PBE gives InGa3N4 [P-6m2, #187] (in the unit cell of InAl3N4) an average nearest-neighbor distance ⟨dNN⟩ of 1.998 angstrom and a Ga-site bond distance averaged over the first neighbor shell of 2.034 angstrom. r2SCAN gives PtNi3GeSi [P3m1, #156] an average volume per atom of 12.0 Å3/atom.